At the LAK level, rock-salt HfN (Fm-3m) shows a density of states within about 0.2 eV of the Fermi energy of 0.298 states/eV per atom.

At the r²SCAN+D3(BJ)-ATM level, Ga2S2Se (P-3m1) shows a density of states within about 0.2 eV of the Fermi energy of 0.142 states/eV per atom.

At the DFT-PBEsol level, Zr6MnTe2 (P-62m) shows a density of states within about 0.2 eV of the Fermi energy of 0.928 states/eV per atom, a spin polarization near the Fermi level of -11.28 % and a maximum site-projected spin moment of 0.774 μ_B.

At the MS2 level, BaSrNb2O6 (P4/mmm) (under 10 GPa pressure) shows a density of states within about 0.2 eV of the Fermi energy of 0.243 states/eV per atom.

At the DFT-PBEsol level, Zr2Fe (I4/mcm) shows a density of states within about 0.2 eV of the Fermi energy of 1.007 states/eV per atom.

According to DFT-PBEsol, PdNi7 (P2/m) (+3% biaxial strain in the (001) plane) has a density of states within about 0.2 eV of the Fermi energy of 1.698 states/eV per atom, a spin polarization near the Fermi level of -79.80 %, a maximum site-projected spin moment of 0.686 μ_B, a strain energy of 24.09 meV per atom and an average of the two in-plane principal stresses (tension taken as positive) of 11.09 GPa.

At the DFT-PBEsol level, ScLi2 (I4/mmm) shows a density of states within about 0.2 eV of the Fermi energy of 0.942 states/eV per atom and an avg. Fermi velocity v_F of 2.615 10⁵ m/s.

According to DFT-PBEsol, a 2D form of CoPdBr4 (lattice parameters set to CoNiBr4 values) has a density of states within about 0.2 eV of the Fermi energy of 1.369 states/eV per atom, a spin polarization near the Fermi level of -42.14 % and a maximum site-projected spin moment of 2.334 μ_B.

According to DFT-r2SCAN, VCo2Si (Fm-3m) has a density of states within about 0.2 eV of the Fermi energy of 0.631 states/eV per atom, an avg. Fermi velocity v_F of 2.336 10⁵ m/s, a spin polarization near the Fermi level of 99.89 % and a maximum site-projected spin moment of 1.192 μ_B.

According to DFT-PBEsol, Ta2MoCN2 (Amm2) (under +2.4% shear between [001] and [100]) has a density of states within about 0.2 eV of the Fermi energy of 0.181 states/eV per atom, a strain energy of 3.737 meV per atom and a shear stress σ_s of 4.403 GPa.

At the DFT-r2SCAN level, ZnGeN2 (P-6m2) shows a density of states within about 0.2 eV of the Fermi energy of 0.180 states/eV per atom and an avg. Fermi velocity v_F of 3.126 10⁵ m/s.

At the LDA (VWN) level, L12 AuCu3 shows a density of states within about 0.2 eV of the Fermi energy of 0.270 states/eV per atom and an avg. Fermi velocity v_F of 8.551 10⁵ m/s.

At the DFT-PBE level, Ir2Cu (I4/mcm) (under biaxial strain of +1% in the (001) plane) shows a density of states within about 0.2 eV of the Fermi energy of 1.290 states/eV per atom.

At the DFT (LDA) level, Hg3CdS2Te2 (P4/mmm) (at 6 GPa) shows a density of states within about 0.2 eV of the Fermi energy of 0.387 states/eV per atom.

At the MS2 level, MgCu3O4 (P-43m) (under 16 GPa pressure) shows a density of states within about 0.2 eV of the Fermi energy of 0.509 states/eV per atom, a spin polarization near the Fermi level of -83.68 % and a maximum site-projected spin moment of 0.648 μ_B.

According to DFT-PBEsol, a 2D form of Fe2PbGeI2 has a density of states within about 0.2 eV of the Fermi energy of 0.803 states/eV per atom, a spin polarization near the Fermi level of -58.38 % and a maximum site-projected spin moment of 2.726 μ_B.